Calculated properties

At the HSE06 on r2SCAN geometries level, crystalline InGaZnO₄ (R3m) at a substitutional Br doping level of 3.1×10²¹/cm³ (O-site fraction 6.25%) (Ga and Zn in different layers, q = 0 dopant with periodic images, nearest neighbors 1 Ga and 3 Zn, r2SCAN lattice of the undoped host, site point group 3m, no SOC) (remark: this method missed its lab check; the structure may be peculiar to so small a cell; the Fermi level is uncertain) shows a Fermi level above the valence band edge of 4.739 eV and a rise of the absorption edge of 1.750 eV.
According to TASK on r2SCAN geometries, GaN (P63mc) with Zr on 2.78% of the Ga sites (1.2×10²¹ cm⁻³) (periodic array of neutral dopants, at the undoped r2SCAN lattice, no spin-orbit coupling) (remark: the same calculation in HSE06 missed its lab check) has a Fermi level above the valence band edge of 4.318 eV, a rise of the absorption edge of 1.523 eV, an optical effective mass of the electrons of 0.470 m_e and a unscreened plasma energy of 1.89 eV.
At the LAK on r2SCAN geometries level, Zn₂SnO₄ (P₄₁₂₂) with 6.25% Cl substitution for O (3.1×10²¹ cm⁻³) (periodic array of neutral dopants, site beside 3 Zn and 1 Sn, at the undoped r2SCAN lattice, no spin-orbit coupling) (remark: the same calculation in HSE06 missed its lab check) shows a Fermi level above the valence band edge of 4.171 eV, a rise of the absorption edge of 1.907 eV, an optical effective mass of the electrons of 0.609 m_e and a unscreened plasma energy of 2.64 eV.
According to DFT-r2SCAN, MgZnO₂ (Pmc2₁) with 6.25% Mo substitution for Zn (1.3×10²¹ cm⁻³) (ordered alloy, periodic array of neutral dopants, at the undoped r2SCAN lattice, site symmetry 1, no spin-orbit coupling) (remark: the same calculation in HSE06 missed its lab check; another form is close in energy, and other methods may prefer it; dopant states pin the Fermi level, so the carrier count is an estimate) has a Fermi level above the valence band edge of 2.960 eV and a rise of the absorption edge of 0.299 eV.
At the LAK on r2SCAN geometries level, AlP (F-43m) at a substitutional Si doping level of 7.6×10²⁰ cm⁻³ (Al-site dopant fraction x = 3.12%) (periodic neutral impurities, r2SCAN lattice of the undoped host, spin-orbit coupling neglected) (remark: the same calculation in HSE06 missed its lab check) shows a Fermi level above the valence band edge of 2.658 eV, an optical effective mass of the electrons of 0.480 m_e and a unscreened plasma energy of 1.48 eV.
At the DFT-r2SCAN level, Y-doped cubic SrTiO₃ (Pm-3m) with 6.25% of the Sr sites substituted (1.0×10²¹ cm⁻³) (periodic neutral impurities, r2SCAN lattice of the undoped host, spin-orbit coupling neglected) (remark: the same calculation in HSE06 missed its lab check; forms that distort the whole host were lower) shows a Fermi level above the valence band edge of 2.536 eV, an optical effective mass of the electrons of 0.751 m_e and a unscreened plasma energy of 1.39 eV.
According to LAK on r2SCAN geometries, α-Ga2O3 (R-3c) with Si on 3.12% of the Ga sites (1.3×10²¹ cm⁻³) (periodic array of neutral dopants, at the undoped r2SCAN lattice, no spin-orbit coupling) (remark: the same calculation in HSE06 missed its lab check) has a Fermi level above the valence band edge of 5.019 eV, an optical effective mass of the electrons of 0.443 m_e and a unscreened plasma energy of 2.01 eV.
At the DFT-r2SCAN level, ZnTe (F-43m) at a substitutional I doping level of 2.8×10²⁰ cm⁻³ (Te-site dopant fraction x = 1.56%) (periodic dopant array, charge state q = 0, cell fixed to the undoped r2SCAN+rVV10 lattice, no SOC) (remark: the same calculation in HSE06 missed its lab check; the sampled k-points may miss some valleys) shows a Fermi level above the valence band edge of 2.337 eV, a rise of the absorption edge of 0.525 eV, an optical effective mass of the electrons of 0.237 m_e and a unscreened plasma energy of 1.27 eV.
According to LAK on r2SCAN geometries, BP (F-43m) with C on 3.12% of the B sites (1.3×10²¹ cm⁻³) (periodic array of neutral dopants, at the undoped r2SCAN lattice, no spin-orbit coupling) (remark: the same calculation in HSE06 missed its lab check; the Fermi level is uncertain) has a Fermi level above the valence band edge of 1.926 eV.
According to HSE06 on r2SCAN geometries, heavily tellurium-doped BP (F-43m, 2.7×10²¹ dopant atoms/cm³ on 6.25% of the phosphorus sites) (periodic neutral impurities, r2SCAN lattice of the undoped host, spin-orbit coupling neglected) (remark: this method missed its lab check) has a Fermi level above the valence band edge of 2.302 eV, an optical effective mass of the electrons of 0.427 m_e and a unscreened plasma energy of 2.94 eV.
At the DFT-r2SCAN level, MgZnO₂ (Pmc2₁) with 6.25% Si substitution for Mg (1.3×10²¹ cm⁻³) (ordered alloy, neutral dopants in a periodic supercell, undoped r2SCAN lattice parameters, without SOC) (remark: the same calculation in HSE06 missed its lab check) shows a Fermi level above the valence band edge of 4.048 eV, a rise of the absorption edge of 1.415 eV, an optical effective mass of the electrons of 0.614 m_e and a unscreened plasma energy of 2.44 eV.
According to TASK on r2SCAN geometries, H-doped Zn₂SnO₄ (P₄₁₂₂) with 1.56% of the O sites substituted (7.7×10²⁰ cm⁻³) (periodic neutral doping, mixed 3 Zn / 1 Sn neighbour shell, cell fixed at the r2SCAN lattice of the undoped host, site symmetry 1, no SOC) (remark: the same calculation in HSE06 missed its lab check; the Fermi level is uncertain) has a Fermi level above the valence band edge of 3.716 eV and a rise of the absorption edge of 0.816 eV.
At the DFT-r2SCAN level, S-doped cubic BN (F-43m) with 3.12% of the N sites substituted (2.7×10²¹ cm⁻³) (periodic neutral impurities, r2SCAN lattice of the undoped host, spin-orbit coupling neglected) (remark: the same calculation in HSE06 missed its lab check) shows a Fermi level above the valence band edge of 5.436 eV, an optical effective mass of the electrons of 0.462 m_e and a unscreened plasma energy of 2.82 eV.
According to TASK on r2SCAN geometries, S-doped GaAlAs₂ (P-4m2, 1.4×10²¹ cm⁻³, 6.25% of As sites substituted) (ordered alloy, neutral dopants in a periodic supercell, undoped r2SCAN lattice parameters, without SOC) (remark: the same calculation in HSE06 missed its lab check; the sampled k-points may miss some valleys) has a Fermi level above the valence band edge of 2.511 eV, an optical effective mass of the electrons of 0.400 m_e and a unscreened plasma energy of 2.17 eV.
At the LAK on r2SCAN geometries level, MgZnO₂ (Pmc2₁) with 6.25% F substitution for O (2.6×10²¹ cm⁻³) (ordered alloy, periodic array of neutral dopants, site beside 2 Mg and 2 Zn, at the undoped r2SCAN lattice, site symmetry m, no spin-orbit coupling) (remark: the same calculation in HSE06 missed its lab check; another form is close in energy, and other methods may prefer it) shows a Fermi level above the valence band edge of 4.253 eV, a rise of the absorption edge of 1.425 eV, an optical effective mass of the electrons of 0.604 m_e and a unscreened plasma energy of 2.46 eV.
According to TASK on r2SCAN geometries, InAlP2 (P-4m2) with S on 3.12% of the P sites (6.8×10²⁰ cm⁻³) (ordered alloy, periodic array of neutral dopants, at the undoped r2SCAN lattice, no spin-orbit coupling) (remark: the same calculation in HSE06 missed its lab check; the band is ill-defined at some k-points; the sampled k-points may miss some valleys) has a Fermi level above the valence band edge of 2.715 eV, an optical effective mass of the electrons of 0.456 m_e and a unscreened plasma energy of 1.44 eV.
According to DFT-r2SCAN, chlorine-doped In₂O₃ (Ia-3) containing 4.8×10²⁰ cm⁻³ of substitutional Cl_O (1.04% of that sublattice) (periodic neutral impurities, r2SCAN lattice of the undoped host, spin-orbit coupling neglected) (remark: the same calculation in HSE06 missed its lab check) has a Fermi level above the valence band edge of 2.495 eV, a rise of the absorption edge of 0.857 eV, an optical effective mass of the electrons of 0.330 m_e and a unscreened plasma energy of 1.41 eV.
At the DFT-r2SCAN level, Si-doped InGaZnO₄ (R3m, 4% of Ga sites, 4.9×10²⁰ cm⁻³) (crystal with separate Ga and Zn layers, neutral dopants in a periodic supercell, undoped r2SCAN lattice parameters, without SOC) (remark: the same calculation in HSE06 missed its lab check) shows a Fermi level above the valence band edge of 2.527 eV, a rise of the absorption edge of 0.785 eV, an optical effective mass of the electrons of 0.354 m_e and a unscreened plasma energy of 1.38 eV.